First-principles data

Crystal & Space group & Theory & Remark & ΔE$_f$ [eV atom⁻¹] \\
\hline
BaIrNiCu & #160 & DFT (PBEsol) & - & -0.05 \\
LuHfZr$_2$N & #123 & mBEEF & - & -0.67 \\
Nb2FeNiSn2 & I-42d & PET-OMat-S (machine-learned potential) & - & -0.25 \\
Y2AuAg3 & P4mm & mBEEF & doubtful: it includes the strain energy of another functional's geometry & -0.57 \\
CaAlAsO & P63mc & MS-PBEl & - & -1.88 \\
SnWS4 & R3m & rVV10 & - & -0.44 \\
TiPdNiSn & #216 & RPA@r2SCAN & - & -0.54 \\
ordered Hf$_{1.25}$Zr$_{0.75}$O & #8 & N12 & - & -1.79 \\
KSrSb & F-43m & DFT (PBEsol) & - & -0.72 \\
TaAu & #51 & DFT (PBEsol) & - & -0.06 \\
CsKAgSb & #40 & PET-OMat-S+D3(BJ) (machine-learned potential) & - & -0.35 \\
PbNbP2O8 & C2/m & DFT (PBEsol) & - & -2.21 \\
ScGe$_2$SbS$_5$ & #8 & r2SCAN+rVV10 & - & -0.81 \\
ScIn$_2$ & #191 & optB88-vdW & doubtful: it includes the strain energy of another functional's geometry & -0.27 \\
WNbAl$_{10}$ & #149 & r2SCAN+rVV10 & - & -0.21 \\
IrPtGe & #216 & PET-OMat-S (machine-learned potential) & - & -0.27 \\
Hg$_3$PbS$_4$ & #215 & TPSS & - & -0.15 \\
CrPtS$_2$ & #166 & hybrid DFT (HSE06) & doubtful: it relaxed to a cell whose proportions differ from the given one's by over 8% & -0.60 \\
K$_2$SnH$_6$ & #164 & rMS-RPBEl & - & 0.05 \\
Rb2HgSnTe4 & I-42m & DFT (PBEsol) & - & -0.39 \\
BaZrSiO$_5$ & #15 & DFT (PBEsol) & - & -3.19 \\
SrMg$_6$Y & #123 & r2SCAN+SOC & - & -0.01 \\
ordered Zr$_{0.5}$Ti$_{0.5}$Zn$_2$ & #216 & SCAN+rVV10 & doubtful: it includes the strain energy of another functional's geometry & -0.38 \\
LaCu$_2$Al$_3$ & #191 & DFT (r2SCAN) & - & -0.49 \\
ordered Sn$_{0.5}$Ge$_{0.5}$O$_2$ & #109 & RPA@r2SCAN & - & -1.86 \\
GaSbAs2 & R-3m & PET-MAD-S 1.6 (machine-learned potential) & - & 0.02 \\
Ga$_2$Al$_3$P$_2$As$_3$ & #160 & DFT (r2SCAN) & - & -0.59 \\
In3SbSeS & Cmcm & hybrid DFT (HSE06) & - & -0.35 \\
Ca$_2$MgS$_3$ & #164 & DFT (PBEsol) & - & -1.96 \\
BaSrZnMoO$_6$ & #216 & hybrid DFT (HSE06) & - & -2.37 \\
TiZn & #65 & optB88-vdW & - & -0.20 \\
Ni$_2$ZnGe & #123 & DFT (PBEsol) & - & -0.27 \\